PBEsol predicts that the (110) face of tetragonal CaIrP (calcium iridium phosphide) (I41md) (slab thickness = 11.7 Å) has a density of states within about 0.2 eV of the Fermi energy of 0.358 states/eV per atom.
HSE06 predicts that tetragonal LaNb2Al4 intermetallic (I4/mmm) has a density of states within about 0.2 eV of the Fermi energy of 0.621 states/eV per atom.
r2SCAN gives a (010) film of Co2Pt2NiAl intermetallic (film thickness ~7 Å, plane indexed on the ordered lattice, Ru replacing the outermost Al atoms) a density of states within about 0.2 eV of the Fermi energy of 0.725 states/eV per atom, a DOS spin polarization near EF of -58.44 % and a largest atomic spin magnetic moment of 2.213 μ_B.
LDA gives the (001) face of orthorhombic Pd2Al intermetallic (Pnma) (slab thickness = 15.6 Å) a density of states within about 0.2 eV of the Fermi energy of 0.421 states/eV per atom.
HSE06 gives monoclinic Sc3TeSe (P21/m) a density of states within about 0.2 eV of the Fermi energy of 0.497 states/eV per atom.
LDA gives orthorhombic Ti5Ge (titanium germanide) (Cmmm) a density of states within about 0.2 eV of the Fermi energy of 1.150 states/eV per atom.
HSE06 predicts that the (001) face of orthorhombic V11Mo intermetallic (Immm) (slab thickness = 12.6 Å) has a density of states within about 0.2 eV of the Fermi energy of 1.112 states/eV per atom.
BEEF-vdW predicts that a (010) film of CaAuZn2 intermetallic (film thickness ~10 Å, plane indexed on the ordered lattice, Mg replacing the outermost Ca atoms) (remark: doubtful) has a density of states within about 0.2 eV of the Fermi energy of 0.482 states/eV per atom.
vdW-DF3-opt1 predicts that the (11-20) face of rhombohedral SrNiAl2 intermetallic (R3m) (slab thickness = 6.3 Å) has a density of states within about 0.2 eV of the Fermi energy of 0.803 states/eV per atom.
PBEsol predicts that the (10-10) face of trigonal Ni3Cu5In4 intermetallic (P-3m1) (slab thickness = 11.1 Å) has a density of states within about 0.2 eV of the Fermi energy of 0.505 states/eV per atom.
PBEsol gives tetragonal NpCuPO(100) (P4/nmm) (slab thickness = 5.6 Å) a density of states within about 0.2 eV of the Fermi energy of 1.693 states/eV per atom, a DOS spin polarization near EF of 84.96 % and a largest atomic spin magnetic moment of 2.819 μ_B.
HSE12s+SOC gives orthorhombic Ca2Pd2Ag intermetallic (Immm) a density of states within about 0.2 eV of the Fermi energy of 0.270 states/eV per atom.